Q: What does LDA give for PbCd3S2Te2 (space group P3m1)?
A: The formation energy from the elements is -0.38 eV per atom.

Q: What does HSE06+D3(BJ) give for Ca2CdI6 (space group C2/m)?
A: The V/N is 36.8 Å^3/atom.

Q: What does M06-2X give for LiCaBO3 (space group P-1)?
A: The calculated energy band gap is 8.98 eV.

Q: What does GGA-PBEsol give for ScGaAl2N4 (space group P3m1) (under an applied pressure of 1.5 GPa)?
A: The V/N is 11.5 Å^3/atom.

Q: What does GGA-PBEsol give for MgCdZnSe3 (space group Imm2)?
A: The V/N is 25.5 Å^3/atom.

Task: estimate the r²SCAN result for Sc2AlN3 (space group Pmmm).
Answer: calculated energy band gap 0.80 eV

Task: estimate the r2SCAN+rVV10 result for Rh5Pt (space group Cmmm).
Answer: formation energy from the elements -0.02 eV per atom

Q: What does AM05 give for Pt2NiSi6 (space group P-3m1)?
A: The near-Fermi-level density of states (DOS, window half-width ≈ 0.2 eV) is 0.296 states/eV per atom.